Simulation summary

Calculations on the (001) surface of Cu2Au9Be (Cmcm) with RPBE yield a RPBE Ead(COOH) of -0.05 eV, a RPBE Ead(HCOO) of -0.22 eV and an E_ads(COOH) − E_ads(HCOO) (RPBE) of 0.16 eV.
Calculations on Ti3WAl2 (P-3m1) with r2SCAN yield a net magnetic moment μ of 0.0 μB/atom.
Calculations on As3 Si1 Zr2 (P-4m2) with r2SCAN yield an E_form of -0.9 eV atom⁻¹.
Calculations on a H interstitial (H_{i}) in Al4 Cu3 Ni1 (R-3m) with r2SCAN yield a single-atom hydrogen binding energy in the host of -0.92 eV, a relaxation volume Ω_rel of an interstitial hydrogen atom of 7.1 Å3 and a H-induced change in net cell magnetic moment (one atom added) of 0.00 μB.
Calculations on the (-221) surface of Ni6IrZn3Al2 (P1) (no spin) with r2SCAN yield a γ_surf of 1.9 J/m².
Calculations on the (001) surface of MgSb2S4 (Pnma) with r2SCAN yield a VBM depth below vacuum of 6.2 eV.
With r2SCAN, we obtain for the (10-11) surface of ScTi2B6 (R-3m) a γ_surf of 3.5 J/m².
Calculations on Mn5 Si3(10-10) surface (P63/mcm) with r2SCAN yield a γ_surf of 2.1 J/m².